crystal  functional  result
gas-phase oxidative-addition pathway from NiCl2 + N2H4 to Ni(NH2)2Cl2  ωB97X-D3(BJ)  Hirshfeld charge on the Ni in the first reactant 0.41 e; N-N distance (reacting bond in the second reactant) 1.42 Å; N-N Mayer bond order (reacting bond in the second reactant) 1.08; Hirshfeld charge on the N at the reaction site in the second reactant -0.23 e
NiCl2 + N2O → NiOCl2 + N2 (O transfer, gas phase)  ωB97X-D3(BJ)  Hirshfeld charge on the Ni in the first reactant 0.41 e; N-O distance (reacting bond in the second reactant) 1.18 Å; N-O Mayer bond order (reacting bond in the second reactant) 1.74; Hirshfeld charge on the N at the reaction site in the second reactant 0.22 e